{"formula": "LiPb2SbSe4", "sg": "Imma", "xc": "r2SCAN+rVV10", "electrons per atom (filled shells, Pb 6s)": 1.9, "band centre from the Fermi level (filled shells, Pb 6s) [eV]": -7.68, "electrons per atom (filled shells, Pb 6p)": 1.6, "electrons per atom (filled shells, Sb 5s)": 1.9, "band centre from the Fermi level (filled shells, Sb 5s) [eV]": -8.84, "electrons per atom (filled shells, Sb 5p)": 2.4}
{"formula": "C21H13NOS2", "sg": "P-1", "xc": "r2SCAN+rVV10", "electrons per atom (filled shells, C 2p)": 2.7, "band centre from the valence band top (filled shells, C 2p) [eV]": -5.58, "electrons per atom (filled shells, H 1s)": 0.7, "band centre from the valence band top (filled shells, H 1s) [eV]": -6.44, "electrons per atom (filled shells, O 2p)": 3.8, "band centre from the valence band top (filled shells, O 2p) [eV]": -6.26}
{"formula": "Y2AgSi", "sg": "Amm2", "xc": "DFT-r2SCAN", "electrons per atom (filled shells, Y 4d)": 2.0, "band centre from the Fermi level (filled shells, Y 4d) [eV]": -2.02, "electrons per atom (filled shells, Ag 4d)": 9.7, "band centre from the Fermi level (filled shells, Ag 4d) [eV]": -5.54, "electrons per atom (filled shells, Si 3p)": 3.4, "band centre from the Fermi level (filled shells, Si 3p) [eV]": -2.12}
{"formula": "Mg8Zn2In", "sg": "Immm", "xc": "DFT-r2SCAN", "electrons per atom (filled shells, Zn 3d)": 10, "band centre from the Fermi level (filled shells, Zn 3d) [eV]": -7.55, "electrons per atom (filled shells, In 5s)": 1.7, "band centre from the Fermi level (filled shells, In 5s) [eV]": -5.92, "electrons per atom (filled shells, In 5p)": 3.9, "band centre from the Fermi level (filled shells, In 5p) [eV]": -2.66}
{"formula": "CsRaTaS4", "sg": "P21/m", "xc": "r2SCAN+rVV10", "electrons per atom (filled shells, Cs 5p)": 6.0, "band centre from the valence band top (filled shells, Cs 5p) [eV]": -7.19, "electrons per atom (filled shells, Ta 5d)": 3.7, "electrons per atom (filled shells, S 3p)": 4.8, "band centre from the valence band top (filled shells, S 3p) [eV]": -1.54}
{"formula": "Ti3TaAl2C2", "sg": "P3m1", "xc": "DFT-r2SCAN", "electrons per atom (filled shells, C 2p)": 3.3, "band centre from the Fermi level (filled shells, C 2p) [eV]": -3.72}
{"formula": "Co2PtTe4", "sg": "Fd-3m", "xc": "DFT-r2SCAN", "electrons per atom (filled shells, Co 3d)": 8.0, "band centre from the Fermi level (filled shells, Co 3d) [eV]": -1.64, "electrons per atom (filled shells, Pt 5d)": 9.1, "band centre from the Fermi level (filled shells, Pt 5d) [eV]": -3.20, "electrons per atom (filled shells, Te 5s)": 1.8, "band centre from the Fermi level (filled shells, Te 5s) [eV]": -11.90}
{"formula": "ScPtZn2", "sg": "Fm-3m", "xc": "DFT-r2SCAN", "electrons per atom (filled shells, Sc 3d)": 2.3, "band centre from the Fermi level (filled shells, Sc 3d) [eV]": -2.14, "electrons per atom (filled shells, Pt 5d)": 9.2, "band centre from the Fermi level (filled shells, Pt 5d) [eV]": -3.43, "electrons per atom (filled shells, Zn 3d)": 9.9, "band centre from the Fermi level (filled shells, Zn 3d) [eV]": -7.41}
{"formula": "Rb2Cd2Se2S", "sg": "C2/m", "xc": "r2SCAN+rVV10", "electrons per atom (filled shells, Rb 4p)": 6.0, "band centre from the valence band top (filled shells, Rb 4p) [eV]": -10.47, "electrons per atom (filled shells, Cd 4d)": 10, "band centre from the valence band top (filled shells, Cd 4d) [eV]": -7.91, "electrons per atom (filled shells, Se 4p)": 5.2, "band centre from the valence band top (filled shells, Se 4p) [eV]": -1.68}
{"formula": "Ba2MgAu7", "sg": "P-4m2", "xc": "DFT-r2SCAN", "electrons per atom (filled shells, Ba 5p)": 6.0, "band centre from the Fermi level (filled shells, Ba 5p) [eV]": -13.77, "electrons per atom (filled shells, Au 5d)": 9.8, "band centre from the Fermi level (filled shells, Au 5d) [eV]": -4.38}
{"formula": "Gd2BiO2", "sg": "I4/mmm", "xc": "DFT-r2SCAN", "electrons per atom (filled shells, Gd 5d)": 1.4, "band centre from the Fermi level (filled shells, Gd 5d) [eV]": -4.38, "electrons per atom (filled shells, Gd 4f)": 7.1, "band centre from the Fermi level (filled shells, Gd 4f) [eV]": -5.08, "electrons per atom (filled shells, Bi 6s)": 1.8, "band centre from the Fermi level (filled shells, Bi 6s) [eV]": -10.57}
{"formula": "V4W5Mo2", "sg": "C2/m", "xc": "DFT-r2SCAN", "electrons per atom (filled shells, V 3d)": 3.9, "band centre from the Fermi level (filled shells, V 3d) [eV]": -1.58, "electrons per atom (filled shells, W 5d)": 5.0, "band centre from the Fermi level (filled shells, W 5d) [eV]": -2.56, "electrons per atom (filled shells, Mo 4d)": 5.3, "band centre from the Fermi level (filled shells, Mo 4d) [eV]": -2.54}
{"formula": "Cs2ReCl5F", "sg": "I4mm", "xc": "r2SCAN+rVV10", "electrons per atom (filled shells, F 2p)": 5.6, "band centre from the valence band top (filled shells, F 2p) [eV]": -4.43}
{"formula": "LaEu2SnN", "sg": "P4/mmm", "xc": "r2SCAN+rVV10", "electrons per atom (filled shells, Eu 4f)": 6.8, "band centre from the Fermi level (filled shells, Eu 4f) [eV]": -0.29, "electrons per atom (filled shells, Sn 5s)": 1.3, "band centre from the Fermi level (filled shells, Sn 5s) [eV]": -6.92, "electrons per atom (filled shells, Sn 5p)": 3.0, "band centre from the Fermi level (filled shells, Sn 5p) [eV]": -1.56}
{"formula": "NHS2O4F2", "sg": "P21", "xc": "r2SCAN+rVV10", "electrons per atom (filled shells, O 2p)": 4.7, "band centre from the valence band top (filled shells, O 2p) [eV]": -2.19, "electrons per atom (filled shells, F 2p)": 5.4, "band centre from the valence band top (filled shells, F 2p) [eV]": -4.57}
{"formula": "C19H16ClNO", "sg": "P-1", "xc": "r2SCAN+rVV10", "electrons per atom (filled shells, N 2p)": 3.5, "band centre from the valence band top (filled shells, N 2p) [eV]": -3.73, "electrons per atom (filled shells, Cl 3p)": 5.1, "band centre from the valence band top (filled shells, Cl 3p) [eV]": -3.64}